DFT results

F on O's site in amorphous InGaZnO4, charge +1, as a fluoride ion, with F bonded to Ga at 2.00 Å, In at 2.22 Å, In at 2.41 Å; r2SCAN (remark: a learned potential made the glass); highest harmonic wavenumber of the defect's atoms, with the host held: 407 cm-1; Bader charge of that F: -0.81 e
amorphous SiO2 with 4.1 OH per nm², reaction [C2F3O2]* + Mo(CO)6 → [C2F3O2]Mo(CO)5* + CO at a full inhibitor layer of CF3COOH (bound by CF3COOH + OH* → C2O2F3* + H2O; 3.4 per nm²), less one molecule per cell,, 1.45 nm² cell; optB88-vdW//r2SCAN+rVV10 (remark: not checked against measurements; one patch of a glass that a learned potential made; the separated products may be too high; the slab has a lower form); reaction energy (from the separated reactants to the separated products): 0.67 eV
hydroxylated (1̄11) surface of monoclinic HfO₂ with 2.3 terminal and 2.3 bridging OH groups per nm², C atom (in C4H12HfN2; bonded to 3 H and N; one of 4 alike) of the adsorbed product of the step O-H* + O-Hf(NMe2)3* → (O)2Hf(NMe2)2* + HNMe2 (earlier: Hf(NMe2)4 binds at O-H and loses NMe2 as HNMe2), adsorbed at an areal density of 0.76/nm²; r2SCAN ΔSCF on r2SCAN+rVV10 geometries (remark: its lab check passed, but had no case like this; the product may have lower forms); core-level C 1s binding energy (from the vacuum level of the adsorbate-free surface, calibrated to one measured line): 290.46 eV
indium metal (I4/mmm, #139), cell and coordinates from the r²SCAN meta-GGA; r2SCAN with spin–orbit coupling + Boltzmann transport with a constant mean free path (remark: not checked against measurements); transverse orbital magnetoresistance Δρ/ρ (averaged over three axes, with field times mean free path at 100 T nm): 0.68 %; transverse orbital magnetoresistance Δρ/ρ (averaged over three axes, with field times mean free path at 1000 T nm): 17 %; longitudinal orbital magnetoresistance Δρ/ρ (averaged over three axes, with field times mean free path at 100 T nm): 0.23 %; longitudinal orbital magnetoresistance Δρ/ρ (averaged over three axes, with field times mean free path at 1000 T nm): 6.1 %
amorphous indium gallium zinc oxide (In:Ga:Zn = 1:1:2 in atomic ratio) with interstitial oxygen, at a site where it rests at charge 0 as a peroxide ion, with O bonded to Ga at 1.90 Å, In at 2.47 Å, and O bonded to Ga at 1.89 Å, Zn at 2.03 Å, Fermi level at the conduction band minimum, against ½O2; HSE06 (relaxed in HSE06) (remark: a learned potential made the glass; not checked against measurements, and a related check on crystals missed; one site in one model; a lower form of another sort isn't counted); formation energy (charge -1): 0.98 eV
α-aluminum(III) oxide (R3̄c, #167), oxygen interstitial complexed with a substitutional carbon impurity at the aluminum site, charge -1, C1 symmetry, atom: the defect's C, with 3 O as neighbours; r2SCAN; on-site force constant (stiffest axis, with all other atoms held): 114.6 eV/Å²; on-site force constant (middle axis, with all other atoms held): 43.9 eV/Å²; on-site force constant (softest axis, with all other atoms held): 19.7 eV/Å²
diamond cubic elemental silicon, vacancy complexed with a substitutional gallium dopant, charge 0, spin 1/2, about Cs symmetry, nucleus: Si with 3 Si at 2.37 to 2.44 Å, 3.73 Å from the atom with the most spin, mean of 2 alike; PBEsol on HSE06 geometries (remark: the isotropic part lacks core polarization); isotropic ²⁹Si hyperfine coupling a: -64.4 MHz; axial ²⁹Si hyperfine coupling b (A∥ = a + 2b): -4.29 MHz
elementary step MoO(N(CH₃)₂)* → Mo(N(CH₃)₂)* + O* over Mo(111); harmonic transition-state theory on RPBE//rev-vdW-DF2; log10 of the forward rate constant in s⁻¹ (200 °C): 3.6; log10 of the forward rate constant in s⁻¹ (300 °C): 5.3; log10 of the forward rate constant in s⁻¹ (400 °C): 6.4; log10 of the backward rate constant in s⁻¹ (300 °C, per site at unit coverages): 8.2
Ru(0001)-(2×2) with 0.25 ML of O in hcp sites, O atom (bonded to 3 Ru of the surface) of reacted O3 (split into O (on Ru) and O2 (on Ru)), adsorbed at an areal density of 0.99/nm²; r2SCAN+rVV10 (remark: other products may be lower); shortest bond length O-Ru (to the surface): 1.95 Å; longest bond length O-Ru (to the surface): 2.01 Å; height above the adsorbate-free surface's top heavy atom: 0.1 Å
amorphous In-Ga-Zn-O (In:Ga:Zn = 3:1:2), In atom (bonded to 5 O at 2.12 to 2.18 Å), sample 7, generated by quenching, no defect introduced; HSE06 on r2SCAN geometries (remark: such values missed their lab check, which had only other elements; a learned potential made the glass); quadrupole coupling C_Q of ¹¹⁵In: 181 MHz
am-In₂O₃, O atom (neighbours In at 2.14 Å (which has 5 O), In at 2.16 Å (5 O), In at 2.18 Å (6 O), In at 2.24 Å (5 O)), non-defective cell, melt-quench realization 1, spectrum broadened by 1 eV, photon energies calibrated using the experimental ZnO peak; LAK with a full core hole on r2SCAN geometries (remark: such values missed their lab check; a learned potential made the glass); onset of the O K-edge absorption (where the cross-section reaches 0.25 Mb): 531.80 eV; centroid of the O K-edge absorption (over 528 to 548 eV): 538.14 eV; peak energy of the O K-edge absorption (1st of 4 peaks): 533.7 eV; peak energy of the O K-edge absorption (2nd of 4 peaks): 536.8 eV; peak energy of the O K-edge absorption (3rd of 4 peaks): 543.6 eV; peak energy of the O K-edge absorption (4th of 4 peaks): 546.5 eV
gas-phase ion-pair formation e⁻ + Mo(OEt) → Mo⁺ + OEt⁻ + e⁻; PBE0-D3(BJ)//ωB97X-D3(BJ) (remark: not checked against measurements); thermochemical threshold energy at 0 K: 8.59 eV
gas-phase reaction Al(CH3CH(CH2)CH3)2(EtCp) → Al(CH3CH(CH2)CH3)(EtCp) + CH3CH(CH2)CH3; ωB97M(2)//PBE0-D3(BJ) (remark: not checked against measurements); reaction enthalpy at 298 K: 316.9 kJ/mol
SiHMe3 adsorbed on bare W(110), coverage 0.88 per nm², intact; vdW-DF2 (remark: the same calculation in r2SCAN+rVV10 missed its lab check; at best metastable, as a reacted form is lower in r2SCAN+rVV10); adsorption energy (negative if bound): -0.33 eV
structurally amorphous Ni₂Si, simulated melt quench, clamped nuclei; PBEsol + Kubo-Greenwood (remark: the same calculation in r2SCAN missed its lab check on glasses; a learned potential made the glass); residual resistivity: 123 μΩ cm
amorphous In-Ga-Zn-O (In:Ga:Zn = 2:1:3), O atom (bonded to 2 In, 1 Ga and 1 Zn; 3.76 Å from the defect) at interstitial H (charge +1; as a hydroxyl; nearest metals Zn at 2.3 Å, In at 2.3 Å, Zn at 2.4 Å, Ga at 2.7 Å and Zn at 3.0 Å); LAK on r2SCAN geometries (remark: such values missed their lab check; a learned potential made the glass); quadrupole coupling C_Q of ¹⁷O: 2.94 MHz